Formula, Case, Functional, Remark, C_Q (e²qQ/h) of ¹⁷O [MHz]
amorphous InGaZnO4, "O atom (bonded to 1 In, 1 Ga and 2 Zn; 3.09 Å from the defect) at an O vacancy (charge 0; the missing O was bonded to 2 Ga and 1 Zn; nearest metals Ga at 1.1 Å, Zn at 2.1 Å, Ga at 2.8 Å, Ga at 3.0 Å and Ga at 3.2 Å)", LAK on r²SCAN geometries, such values missed their lab check; a learned potential made the glass, 4.28